Computed values

Within DFT (PBEsol), rhombohedral LiO3Ta (No. 161) (LiNbO3-type, equibiaxial tensile strain in the (0001) plane, relaxed along the plane normal) is found to have an average biaxial true stress at 0.8% equibiaxial strain of 1.82 GPa, an average biaxial true stress at 2% equibiaxial strain of 4.30 GPa, an average biaxial true stress at 4% equibiaxial strain of 7.77 GPa and an average biaxial true stress at 6% equibiaxial strain of 10.3 GPa.
CoAl (Pm-3m) (in biaxial tension in (110), equal strains in the plane, free along its normal) was studied in DFT (r2SCAN) (remark: run without spin, though a magnetic state lies lower at the highest stress), where its average biaxial true stress at 0.8% equibiaxial strain equals 3.45 GPa, its average biaxial true stress at 2% equibiaxial strain equals 8.07 GPa, its average biaxial true stress at 4% equibiaxial strain equals 14.4 GPa, its average biaxial true stress at 6% equibiaxial strain equals 19.3 GPa, its average biaxial true stress at 8% equibiaxial strain equals 22.8 GPa and its average biaxial true stress at 10% equibiaxial strain equals 25.4 GPa.
Within DFT (PBEsol), CdTe (F-43m) (in biaxial tension in (110), equal strains in the plane, free along its normal) is found to have an average biaxial true stress at 0.8% equibiaxial strain of 0.53 GPa, an average biaxial true stress at 2% equibiaxial strain of 1.31 GPa, an average biaxial true stress at 4% equibiaxial strain of 2.58 GPa, an average biaxial true stress at 6% equibiaxial strain of 3.73 GPa, an average biaxial true stress at 8% equibiaxial strain of 4.74 GPa and an average biaxial true stress at 10% equibiaxial strain of 5.56 GPa.